First-principles data

- cadmium selenide in #225, Ni atom occupying a Cd lattice site (Ni_Cd), substituted fraction x = 1/16: r²SCAN (remark: doubtful: the average over energy may be far from the value at the Fermi level itself, and can even change the other way) DOS within ~0.4 eV of E_F 0.176 states/eV per atom
- Ni5GaBi in P4/mmm, Sn substituting for Bi, 1 in 4: r²SCAN substitution energy -0.62 eV
- HfTi3C2 in #164, neutral antisite Ti on the Hf sublattice (Ti_Hf), 36-atom simulation cell, with respect to the elemental phases: HSE06 (remark: doubtful: it includes the strain energy of another functional's geometry) defect formation enthalpy ΔH_f 0.04 eV
- HfZr2Zn3 in #123, neutral O interstitial (O_i), 24-atom simulation cell: LDA DOS within ~0.4 eV of E_F 0.502 states/eV per atom
- Y3TiGa12 in P4/mmm, neutral Ga vacancy (site 2 of 5), 32-atom cell: r2SCAN+D3(BJ) DOS within ~0.4 eV of E_F 0.357 states/eV per atom
- Ta3Mo4 in #166, (0001) face, 13.0 Å thin film: r²SCAN DOS within ~0.2 eV of E_F 0.707 states/eV per atom
- Al3B2As5 in #119, (100) face, 3.7 Å thin film: HISS electron affinity 3.51 eV
- ZrSnS3Se in #31, Ga atom occupying a Sn lattice site (Ga_Sn), substituted fraction x = 1/4: r2SCAN+D3(BJ) unit-cell parameter a 3.642 Å, unit-cell edge length b 6.548 Å, cell length c 11.88 Å, mean distance between the dopant and its 6 nearest neighbours 2.604 Å, atomic volume change ΔΩ/Ω_0 -1.921 %
- lanthanum monogermanide in #63, (100) face, 4.5 Å thin film: r²SCAN surface formation energy 1.21 J m⁻²
- Cs2BaCd2Se4 in C2/m: HSE06 volume 36.1 A^3/atom
- HfTi2N2 in Immm, (010) surface, 8.2 Å film: r2SCAN+SOC DOS within ~0.2 eV of E_F 0.508 states/eV per atom
- CsRbPdSe2 in #44, (010) face, 11.4 Å thin film: HSE12 E_vac − E_VBM 4.56 eV
- IrAu8 in #139: r²SCAN DOS within ~0.4 eV of E_F 0.523 states/eV per atom
- hafnium ditelluride in #164, neutral vacancy on the Te sublattice (V_Te), -2.4% biaxial (0001) strain, 27-atom supercell, Hf-rich conditions: PET-MAD-S 1.6 (machine-learned potential) (remark: doubtful: it includes the strain energy of another functional's geometry) defect formation enthalpy ΔH_f 1.28 eV
- hcp silver, substitutional Sn (Sn_Ag), substituted fraction x = 1/36: HSE06 (remark: doubtful: it includes the strain energy of another functional's geometry) substitution energy -0.42 eV
- RuCo3 in #164: PBEsol formation energy 0.10 eV/atom
- Pt7ZnSi2 in I4/mmm: MACE-MPA-0 (machine-learned potential) compression modulus 192 GPa
- YbPb in #123: BEEF-vdW (remark: doubtful) DOS within ~0.4 eV of E_F 0.432 states/eV per atom
- MnP-type vanadium monosulfide: r²SCAN DOS within ~0.2 eV of E_F 0.876 states/eV per atom
- K2NaIrH6 in Fm-3m: r2SCAN+SOC formation energy -0.46 eV/atom
- Ag2Cu2In in #166: PET-OMat-S (machine-learned potential) (remark: without LO-TO splitting) maximum zone-center phonon frequency (no LO-TO splitting) 220 cm-1
- NpAsS in #129, neutral antisite S on the As sublattice (S_As), 24-atom simulation cell, with respect to the elemental phases: HSE06 (remark: doubtful: it includes the strain energy of another functional's geometry) defect formation enthalpy ΔH_f -0.74 eV
- BaSrPt2Ga2 in #164, (11-20) face, 10.9 Å thin film: r²SCAN avg. NN distance r_NN 2.750 Å, geometric slab thickness excluding atomic radii 9.114 Å, shortest interatomic distance d_min 2.394 Å
- La2Sb in #62, (100) face, 10.3 Å thin film: PBEsol work function 2.55 eV
- Nb2Ni2GeSi in #26, (010) face, 21.3 Å thin film: PBEsol work function 4.19 eV
- PtPdNi2Ge4 in #6: PBEsol formation energy -0.44 eV/atom
- Ti2Ge in I4/mmm, Sn substituting for Ge, 1 in 10: PBEsol substitution energy 1.10 eV
- InGa2As2Sb in #8, (010) face, 6.3 Å thin film: optPBE-vdW calculated direct gap E_g,dir 0.775 eV
- MgYSc2Zn4 in #166: HSE06 calculated band-gap energy 0.00 eV
- Ca5Ge3O11 in #2, Ga atom occupying a Ge lattice site (Ga_Ge) (site 2 of 3), substituted fraction x = 1/6: r²SCAN substitution energy 2.34 eV
- B2 IrAl, Sc atom occupying an Ir lattice site (Sc_Ir), substituted fraction x = 1/16: HSE06 substitution energy 2.44 eV
- Ba3Bi4O12 in #204, neutral vacancy on the Bi sublattice (V_Bi), 38-atom simulation cell, with respect to the elemental phases: r²SCAN (remark: doubtful) defect formation enthalpy ΔH_f 7.04 eV